DFT results

compound & space group & theory & volume per atom [Å3/atom] \\
\hline
Mg2OS & Pmmn & DFT-r2SCAN & 13.9 \\
CdIn$_{3}$Sn$_{2}$ & P4/mmm, No. 123 & DFT-r2SCAN & 26.1 \\
BeC$_{2}$V$_{2}$ & P6$_{3}$/mmc, No. 194 & DFT-r2SCAN & 8.4 \\
CaCl$_{2}$SSn & Imm2, No. 44 & r²SCAN+rVV10 & 28.8 \\
AsGa$_{3}$P$_{2}$ & P6$_{3}$mc, No. 186 & DFT-r2SCAN & 21.1 \\
Ga$_{2}$MgN$_{2}$ & R-3m, No. 166 & DFT-r2SCAN & 11.6 \\
MoSi & P-6m2 & DFT-r2SCAN & 14.8 \\
Al$_{3}$Au$_{2}$Pr & P6/mmm, No. 191 & DFT-r2SCAN & 19.4 \\